Yb2NiGe (Amm2); DFT (PBE); D_calc 8.96 g/cc; decomposition energy ΔE_d (compound minus competing phases) 44 meV atom⁻¹; E_coh 3.47 eV per atom; density of states at the Fermi energy 1.25 per eV per atom
rhombohedral Tl₄Cu₃F₁₂ (R3̄); r2SCAN meta-GGA; D_calc 7.00 g/cc; E_coh 3.50 eV per atom
tetragonal Cs₂CuBr₂Cl₂ (I4/mmm); r2SCAN+rVV10; D_calc 4.23 g/cc; decomposition energy ΔE_d (compound minus competing phases) 24 meV atom⁻¹; E_coh 3.15 eV per atom; density of states at the Fermi energy 0.12 per eV per atom
orthorhombic K₄Ta₆O₁₇ (Cmmm); r2SCAN meta-GGA; D_calc 7.08 g/cc; E_coh 6.63 eV per atom
orthorhombic Na₂MgCl₄ (Pbam); r2SCAN meta-GGA; D_calc 2.27 g/cc; decomposition energy ΔE_d (compound minus competing phases) 8 meV atom⁻¹; E_coh 3.42 eV per atom
rhombohedral Y₂GeI₂ (R3̄m); rev-vdW-DF2; D_calc 5.22 g/cc; decomposition energy ΔE_d (compound minus competing phases) -47 meV atom⁻¹
monoclinic Ca₇Fe₂O₉ (Cm); r2SCAN+U; D_calc 3.84 g/cc; decomposition energy ΔE_d (compound minus competing phases) 40 meV atom⁻¹
rhombohedral Ta₉C₈S₂ (R3̄m); r2SCAN+rVV10; D_calc 12.76 g/cc; decomposition energy ΔE_d (compound minus competing phases) 13 meV atom⁻¹; E_coh 8.32 eV per atom; density of states at the Fermi energy 0.27 per eV per atom
monoclinic ordered WTe₀.₅Se₀.₅S (Pm); r2SCAN+D4; D_calc 8.58 g/cc; decomposition energy ΔE_d (compound minus competing phases) 46 meV atom⁻¹
trigonal CdXe₂Br₂ (P3̄m1); rev-vdW-DF2; D_calc 4.55 g/cc
cubic RaReO₃ (Pm3̄m); r2SCAN meta-GGA; D_calc 11.19 g/cc; decomposition energy ΔE_d (compound minus competing phases) 72 meV atom⁻¹; E_coh 5.70 eV per atom
orthorhombic La₂Pd₃Ge₅ (Ibam); r2SCAN meta-GGA; D_calc 8.15 g/cc; decomposition energy ΔE_d (compound minus competing phases) -24 meV atom⁻¹; E_coh 4.78 eV per atom; density of states at the Fermi energy 0.36 per eV per atom
ZnTe (F-43m); r2SCAN meta-GGA; D_calc 5.61 g/cc; decomposition energy ΔE_d (compound minus competing phases) -402 meV atom⁻¹; E_coh 2.44 eV per atom; vs experimental value: density = 5645 kg/m³ (sphalerite), cohesive energy = 107 kcal/mol
orthorhombic Rb₂O (Cmcm); r2SCAN meta-GGA; D_calc 4.18 g/cc; decomposition energy ΔE_d (compound minus competing phases) 115 meV atom⁻¹; E_coh 2.39 eV per atom; vs experimental value: Rb2O (Fm-3m): cohesive energy = 2.58 eV per atom (heats of formation); Rb2O (cubic, Fm-3m): density = 4 g/cm³ (298 K)
Pt2TeSe3 (P3m1); r2SCAN meta-GGA; D_calc 8.58 g/cc; decomposition energy ΔE_d (compound minus competing phases) 24 meV atom⁻¹; E_coh 3.96 eV per atom
trigonal EuYbPCl (P3̄m1); r2SCAN meta-GGA; D_calc 6.32 g/cc; decomposition energy ΔE_d (compound minus competing phases) 42 meV atom⁻¹; E_coh 4.11 eV per atom; density of states at the Fermi energy 0.61 per eV per atom